DFT-HSE06 gives a C interstitial defect in ZnO (q = +1, 1 unpaired spin) (remark: from a small supercell, whose images affect the defect strongly; rough, as an atom is too loosely held to be harmonic) an on-site IFC of C (softest axis) of 4.2 eV/Å², an intermediate principal on-site spring constant k_mid of carbon of 10.0 eV/Å² and an on-site force constant of C along the stiffest direction of 83.9 eV/Å².